Simulation summary

Heusler GaHfNi2; r2SCAN; median phonon energy weighted by contribution to the resistivity at 77 K 6.7 meV
CsN2H5 (Pnma, No. 62); r2SCAN (remark: without LO-TO splitting); top zone-centre optical mode 3510 cm-1
FeSeS (Pmn21, No. 31); r2SCAN; heat capacity per unit mass at constant volume and 298 K 0.387 J g⁻¹ K⁻¹
Mg2BaSi2 (I4/mmm, No. 139); HSE06 + SOC; σ/τ (undoped, 300 K) 76 ×10¹⁸ per Ω m s; σ/τ (undoped, 600 K) 78 ×10¹⁸ per Ω m s; σ/τ (undoped, 900 K) 84 ×10¹⁸ per Ω m s
aeschynite-type WCrYO6; r²SCAN+U and HSE06; max. longitudinal piezo coefficient e 0.37 C/m²; maximum d_33 over all directions 2.4 pC/N; largest piezoelectric shear constant d 4.8 pC/N; hydrostatic charge coefficient d_h (absolute value) 0.2 pC/N; maximum longitudinal piezoelectric voltage coefficient g_33* 16.3 mV m/N; highest electromechanical coupling constant K² (thickness mode) 0.3 %
RhFeCa3O6 (R-3c, No. 167), 600 K; r²SCAN+U; cubic force at classical thermal amplitudes (% of harmonic) 21; 100 × τ_4ph⁻¹/τ_total⁻¹ for heat-carrying modes 15; 100 × κ_C/(κ_P + κ_C) 37
Cd2GeAs4 (Pnma, No. 62), 600 K; r2SCAN; frequency ω at which the normalized cumulative κ_L of 100 nm grains reaches 50% 30 cm-1; frequency ω at which the normalized cumulative κ_L of 100 nm grains reaches 90% 83 cm-1
double perovskite MgPb2TeO6 (Fm-3m, No. 225); r2SCAN; shortest Te–O bond length 1.92 Å; shortest Mg–O bond length 2.07 Å; shortest Pb–O bond length 2.82 Å